Computed values

Q: What does r²SCAN give for TiCo$_{4}$Ga (F$\bar{4}$3m) (constrained to the LuCo$_{4}$Ga lattice) (remark: doubtful)?
A: The net spin moment is 1.12 μB per atom.

Q: What does GW (G0W0@r²SCAN) give for Tl$_{2}$PtBr$_{4}$Cl$_{2}$ (I4/mmm)?
A: The calculated band-gap energy is 2.93 eV.

Q: What does GGA-PBEsol give for Sr$_{2}$CuAg$_{3}$Te$_{4}$ (C222)?
A: The E$_{form}$ is -0.64 eV atom⁻¹.

Q: What does r²SCAN give for MgScCu (I4mm)?
A: The ρλ perpendicular to the c-axis is 10.39 10⁻¹⁶ Ω m² and the ρ$_{0}$ × λ (∥ c) is 9.378 10⁻¹⁶ Ω m².

Q: What does HSE give for FeAuF$_{6}$ (R$\bar{3}$)?
A: The net spin moment is 0.38 μB per atom.

Task: estimate the mTASK result for CaO (calcium oxide) (P6$_{3}$/mmc) ((0001) in-plane biaxial strain of -0.75%).
Answer: calculated minimum direct band gap 5.784 eV
In experiments on unstrained CaO (phase not stated), the smallest direct gap is 6.88 eV (2 K, at X).

Task: estimate the GGA-PBEsol result for SrPtAl (P$\bar{6}$2m) (remark: without LO-TO splitting).
Answer: top zone-centre optical mode 311 1/cm

Q: What does r²SCAN give for La$_{3}$SnO (Pm$\bar{3}$m) ((001) in-plane biaxial strain of -1.6%)?
A: The mass density is 7.215 g/cm^3, the mean nearest-neighbour (NN) spacing is 2.710 Å, the d$_{min}$(La–first shell) is 2.490 Å, the longest La bond length in the first coordination shell is 2.559 Å and the relative change in the (001) interplanar spacing is 1.133 %.